Computed values

PBEsol ΔSCF on r²SCAN+rVV10 geometries gives an N atom (in H5N2Si; bonded to H, N and Si) of the adsorbed product of the step O-SiH3* + N2H4 → O-SiH2(NHNH2)* + H2 (earlier: SiH3(NiPr2) binds at O-H and loses NiPr2 as HNiPr2) on (101) surface of α-cristobalite SiO2 with a single-silanol density of 4.9 nm⁻² (coverage 0.61 per nm²) (remark: its lab check passed, but had no case like this; the product may have lower forms) a N 1s binding energy (referenced to the vacuum level of the adsorbate-free surface, calibrated to one measured line) of 405.39 eV.
HSE06 ΔSCF on r²SCAN+rVV10 geometries gives a surface N atom (bonded to 2 H and 2 Si; donating an H bond to Br; 0.1 Å below the adsorbate-free surface's top heavy atom) beside reacted HBr (split into Br (with no bond to the surface) and H (on N)) on β-Si3N4(0001) with 6.0 Si-H and 6.0 NH per nm² (coverage 0.67 per nm²) (remark: its lab check passed, but had no case like this; other products may be lower) a N 1s binding energy (referenced to the vacuum level of the adsorbate-free surface, calibrated to one measured line) of 404.15 eV and a XPS chemical shift of N 1s from the substrate component of 2.66 eV.
r²SCAN ΔSCF on r²SCAN+rVV10 geometries predicts that an N atom (bonded to 2 C and Zr, and to Hf of the surface; N-C 1.46 to 1.48 Å, N-Zr 2.37 Å, N-surface Hf 2.37 Å) of intact adsorbed ZrCp(NMe2)3 on HfO2(-111) (monoclinic, clean surface) (coverage 0.76 per nm²) (remark: its lab check passed, but had no case like this) has a N 1s binding energy (referenced to the vacuum level of the adsorbate-free surface, calibrated to one measured line) of 403.20 eV.